crystal & system & theory & remark & result \\
\hline
amorphous Si3N4 with 4.3 NH2 and 4.3 NH per nm² & tricarbonyl(trimethylenemethane)ruthenium adsorbed on a full inhibitor layer of octylphosphonic acid (bound by OctPO3H2 + NH2* → PC8H18O3* + NH3; 4.3 per nm²), less one molecule per cell,, 1.16 nm² cell & transition-state theory on HSE06-D3(BJ)//r2SCAN+rVV10 & not checked against measurements; energies may be too low, as the slab itself rearranged; one patch of a glass that a learned potential made; the reference layer relaxed to a lower form; the slab has a lower form; with estimated vibrations & Arrhenius activation energy for molecular desorption (250 °C) 0.56 eV; 150 °C rate constant for desorption as the intact molecule, as log10(k/s⁻¹) 10.9; 250 °C rate constant for desorption as the intact molecule, as log10(k/s⁻¹) 12.2; 350 °C rate constant for desorption as the intact molecule, as log10(k/s⁻¹) 13.0 \\
a-HfO$_2$ (6.7 OH/nm²) & H2O adsorbed on a full inhibitor layer of 1-octanethiol (bound by OctSH + OH* → C8H17S* + H2O; 4.2 per nm²), supercell area of 1.19 nm² & transition-state theory on ωB97M-V//r2SCAN+rVV10 & r2SCAN+rVV10 missed its lab check on layers' densities and losses; one patch of a glass that a learned potential made & Arrhenius activation energy for molecular desorption (250 °C) 1.07 eV; 150 °C rate constant for desorption as the intact molecule, as log10(k/s⁻¹) 4.0; 250 °C rate constant for desorption as the intact molecule, as log10(k/s⁻¹) 6.4; 350 °C rate constant for desorption as the intact molecule, as log10(k/s⁻¹) 8.0; 450 °C rate constant for desorption as the intact molecule, as log10(k/s⁻¹) 9.2 \\
a-SiO$_2$ (4.1 OH/nm²) & hydridodimethylaluminium adsorbed on a full inhibitor layer of (dimethylamino)trimethylsilane (bound by SiMe3(NMe2) + H* → SiC3H9* + C2H7N; 2.8 per nm²), less one molecule per cell,, supercell area of 1.45 nm² & transition-state theory on r2SCAN+rVV10 & not checked against measurements; one patch of a glass that a learned potential made; the slab has a lower form; with estimated vibrations & Arrhenius activation energy for molecular desorption (250 °C) 0.94 eV; log10 of the pre-exponential for desorption of the adsorbed molecule without reaction, in s⁻¹, at 250 °C 18.9; 150 °C rate constant for desorption as the intact molecule, as log10(k/s⁻¹) 7.7; 250 °C rate constant for desorption as the intact molecule, as log10(k/s⁻¹) 9.9; 350 °C rate constant for desorption as the intact molecule, as log10(k/s⁻¹) 11.3 \\
Mo(110), with half a layer of O in threefold hollows (2×1) & tricarbonyl(trimethylenemethane)ruthenium adsorbed on a full inhibitor layer of (dimethylamino)trimethylsilane (bound by SiMe3(NMe2) → SiC3H9* + C2H6N*; 1.1 per nm²), 1.82 nm² cell & transition-state theory on optB88-vdW//r2SCAN+rVV10 & not checked against measurements; with estimated vibrations & Arrhenius activation energy for molecular desorption (250 °C) 0.68 eV; 150 °C rate constant for desorption as the intact molecule, as log10(k/s⁻¹) 9.4; 250 °C rate constant for desorption as the intact molecule, as log10(k/s⁻¹) 11.0; 350 °C rate constant for desorption as the intact molecule, as log10(k/s⁻¹) 12.0 \\
pristine TiN(100) & MoCl5 adsorbed on a full inhibitor layer of iodoethane (bound by EtI → C2H5* + I*; 1.7 per nm²), supercell area of 1.78 nm² & transition-state theory on r2SCAN+rVV10 & not checked against measurements; its electronic state is in doubt; the inhibitors move aside, over an unknown barrier; with estimated vibrations & Arrhenius activation energy for molecular desorption (400 °C) 5.37 eV; log10 of the pre-exponential for desorption of the adsorbed molecule without reaction, in s⁻¹, at 400 °C 19.3; 250 °C rate constant for desorption as the intact molecule, as log10(k/s⁻¹) -32.5; 400 °C rate constant for desorption as the intact molecule, as log10(k/s⁻¹) -21.0; 550 °C rate constant for desorption as the intact molecule, as log10(k/s⁻¹) -13.6 \\
clean ruthenium (0001) surface & TaCl5 adsorbed on a full inhibitor layer of butanethiol (bound by BuSH → C4H9S* + ½ H2; 5.7 per nm²), supercell area of 1.57 nm² & transition-state theory on r2SCAN+rVV10 & not checked against measurements; with estimated vibrations & Arrhenius activation energy for molecular desorption (400 °C) 0.52 eV; 250 °C rate constant for desorption as the intact molecule, as log10(k/s⁻¹) 11.6; 400 °C rate constant for desorption as the intact molecule, as log10(k/s⁻¹) 12.8 \\
bare cubic TaN(100), distorted & bis(dimethylamino)dimethylsilane adsorbed, 1.54 nm² cell & transition-state theory on rev-vdW-DF2//r2SCAN+rVV10 & not checked against measurements; a structure isn't fully relaxed; its electronic state is in doubt; the ideal slab's distortion is peculiar to this cell & Arrhenius activation energy for molecular desorption (250 °C) 1.95 eV; 150 °C rate constant for desorption as the intact molecule, as log10(k/s⁻¹) -1.1; 250 °C rate constant for desorption as the intact molecule, as log10(k/s⁻¹) 3.3; 350 °C rate constant for desorption as the intact molecule, as log10(k/s⁻¹) 6.3; 450 °C rate constant for desorption as the intact molecule, as log10(k/s⁻¹) 8.5 \\
clean tungsten (110) surface & MoF6 adsorbed on a full inhibitor layer of aniline (bound by aniline → C6H6N* + ½ H2; 2.7 per nm²), supercell area of 1.48 nm² & transition-state theory on rev-vdW-DF2//r2SCAN+rVV10 & not checked against measurements; with estimated vibrations & Arrhenius activation energy for molecular desorption (400 °C) 1.71 eV; 250 °C rate constant for desorption as the intact molecule, as log10(k/s⁻¹) 0.0; 400 °C rate constant for desorption as the intact molecule, as log10(k/s⁻¹) 3.7; 550 °C rate constant for desorption as the intact molecule, as log10(k/s⁻¹) 6.1 \\
Ge(100)-(2×1), with one H on each dimer atom & RuO4 adsorbed, 1.28 nm² cell & transition-state theory on r2SCAN+rVV10 & not checked against measurements; an electron probably moves on adsorption & Arrhenius activation energy for molecular desorption (250 °C) 0.50 eV; log10 of the pre-exponential for desorption of the adsorbed molecule without reaction, in s⁻¹, at 250 °C 15.2; 150 °C rate constant for desorption as the intact molecule, as log10(k/s⁻¹) 9.3; 250 °C rate constant for desorption as the intact molecule, as log10(k/s⁻¹) 10.4; 350 °C rate constant for desorption as the intact molecule, as log10(k/s⁻¹) 11.2; 450 °C rate constant for desorption as the intact molecule, as log10(k/s⁻¹) 11.7 \\
a-Al$_2$O$_3$ (7.2 OH/nm²) & bis(acetylacetonato)dioxomolybdenum adsorbed on a full inhibitor layer of aniline (bound by aniline + OH* → C6H6N* + H2O; 4.5 per nm²), supercell area of 1.11 nm² & transition-state theory on r2SCAN+rVV10 & not checked against measurements; crowded by its periodic images; one patch of a glass that a learned potential made; the slab has a lower form; with estimated vibrations & Arrhenius activation energy for molecular desorption (250 °C) 0.72 eV; log10 of the pre-exponential for desorption of the adsorbed molecule without reaction, in s⁻¹, at 250 °C 18.6; 150 °C rate constant for desorption as the intact molecule, as log10(k/s⁻¹) 10.0; 250 °C rate constant for desorption as the intact molecule, as log10(k/s⁻¹) 11.7; 350 °C rate constant for desorption as the intact molecule, as log10(k/s⁻¹) 12.7 \\
non-crystalline RuO$_2$ skin on Ru(0001) carrying 3.8 OH groups per nm² (native oxide of ruthenium, modelled) & bis(ethylcyclopentadienyl)ruthenium adsorbed on a full inhibitor layer of bis(dimethylamino)dimethylsilane (bound by SiMe2(NMe2)2 + H* → SiC4H12N* + C2H7N; 1.9 per nm²), supercell area of 1.57 nm² & transition-state theory on optB88-vdW//r2SCAN+rVV10 & not checked against measurements; its electronic state is in doubt; one patch of a glass that a learned potential made; with estimated vibrations & Arrhenius activation energy for molecular desorption (250 °C) 0.89 eV; 150 °C rate constant for desorption as the intact molecule, as log10(k/s⁻¹) 7.6; 250 °C rate constant for desorption as the intact molecule, as log10(k/s⁻¹) 9.7; 350 °C rate constant for desorption as the intact molecule, as log10(k/s⁻¹) 11.0 \\
clean cobalt (0001) surface & tris(acetylacetonato)ruthenium adsorbed, supercell area of 1.47 nm² & transition-state theory on rev-vdW-DF2//r2SCAN+rVV10 & this method missed its lab check on desorption; crowded by its periodic images; the adsorbed molecule has a nearly broken bond & Arrhenius activation energy for molecular desorption (250 °C) 2.33 eV; 150 °C rate constant for desorption as the intact molecule, as log10(k/s⁻¹) -5.8; 250 °C rate constant for desorption as the intact molecule, as log10(k/s⁻¹) -0.5; 350 °C rate constant for desorption as the intact molecule, as log10(k/s⁻¹) 3.1; 450 °C rate constant for desorption as the intact molecule, as log10(k/s⁻¹) 5.7 \\